compound, symmetry, case, method, remark, result, experiment
ZnCd2MgTe2S2, "Cmm2, no. 35", -, HSE03, doubtful: it includes the strain energy of another functional's geometry, energy of mixing from MgCd2ZnTe4 and MgCd2ZnS4 in the P-42m structure 49.62 meV/atom, -
BiFr3, "Fm-3m, no. 225", "point defect Sn_Bi, 1 out of 8", PBEsol, -, substitution energy 1.38 eV, -
CuAu3(10-11), "P6_3/mmc, no. 194", d_slab = 10.1 Å, r²SCAN-L, doubtful: it includes the strain energy of another functional's geometry, surface energy 0.92 J/m2, -
Au2Pd9Mn, "P4/mmm, no. 123", -, PBEsol+DMFT, -, largest lasting moment of a d shell in the paramagnet 4.203 μB; largest instantaneous moment of a d shell 4.276 μB, -
Al6Ga2Fe(10-10), "P-62m, no. 189", d_slab = 12.1 Å, LDA, -, work function 4.21 eV, -
NbTa11(010), "Cmmm, no. 65", d_slab = 7.0 Å, SevenNet-l3i5 (machine-learned potential), -, surface energy 1.95 J/m2, -
NiTi3, -, "(001)-oriented film, around 8 angstroms thick, outermost nickel swapped out for iron", PBEsol, -, computed band gap 0.00 eV, -
VNb2Ta3C6, "P3m1, no. 156", "point defect Ti_Ta (site 2 of 3), 1 out of 12", r2SCAN, -, lattice constant a 3.130 Å; lattice constant c 15.25 Å; mean distance from the doped site to its 6 nearest neighbours 2.202 Å; change in volume per atom -0.321 %, -
AlWTi2(110), "P4/mmm, no. 123", d_slab = 9.1 Å, PET-MAD-S 1.6 (machine-learned potential), -, surface energy 2.35 J/m2, -
FeYO3 orthoferrite(100), -, d_slab = 11.1 Å, HSE06, "doubtful: the run may have ended in a false, metastable or unconverged electronic or spin state", computed band gap 1.42 eV, FeYO3 (Pnma): band gap = 2.6 eV (n-type electrode)
TaNi7, P-6m2, -, r²SCAN+SOC, -, density of states within about 0.4 eV of the Fermi level 1.403 states/eV per atom, -
VInCd2As4, "I-4, no. 82", "point defect Ti_V, 1 out of 4", LDA, -, density of states within about 0.4 eV of the Fermi level 0.363 states/eV per atom, -
BeZn2Te3, Imm2, "(100) surface, 10.4 Å film", LDA, doubtful: it includes the strain energy of another functional's geometry, surface energy 0.45 J/m2, -
AuLi7N2, "Cmmm, no. 65", "point defect O_N, 1 out of 12", HSE06, -, substitution energy -4.33 eV, -
Al3NiCo2(101), "P4/mmm, no. 123", d_slab = 10.7 Å, r²SCAN+rVV10, -, density of states within about 0.2 eV of the Fermi level 0.686 states/eV per atom, -
LaBS3(100), "P2_1/m, no. 11", d_slab = 5.0 Å, HISS, -, electron affinity 3.49 eV, -
HfPdZn2, F-43m, -, r2SCAN, -, density of states within about 0.4 eV of the Fermi level 0.381 states/eV per atom, -
Bi2SrO4, "C2/m, no. 12", "point defect K_Sr, 1 out of 4", rev-vdW-DF2, doubtful: it includes the strain energy of another functional's geometry, substitution energy 4.74 eV, -
PtRh2Ru(100), "I4/mmm, no. 139", d_slab = 5.7 Å, HSE06, -, density of states within about 0.2 eV of the Fermi level 0.865 states/eV per atom, -
Mo2CaO4, "Imma, no. 74", "vanadium atom occupying a Mo lattice site, 1 out of 8", rev-vdW-DF2, "doubtful: the moment doesn't fit the electron count, so bands are partly filled on this k-mesh", net spin moment of the cell 3.446 μB; largest spin moment on one atom 1.635 μB, -
Ni2HfSi2, "P4/nmm, no. 129", -, WC, -, density of states within about 0.4 eV of the Fermi level 0.452 states/eV per atom, -
Hg8STe7, "Fmm2, no. 42", "point defect Ag_Hg (site 2 of 4), 1 out of 16", vdW-DF3-opt2, -, computed gap between filled and empty levels 0.000 eV, -
Ta3Te2Se4, Cm, -, HSE12, doubtful: it includes the strain energy of another functional's geometry, energy of mixing from TaTe2 and TaSe2 in the C2/m structure 1.439 meV/atom, -
PtBaGe, "P2_13, no. 198", -, WC, -, density of states within about 0.4 eV of the Fermi level 0.300 states/eV per atom, -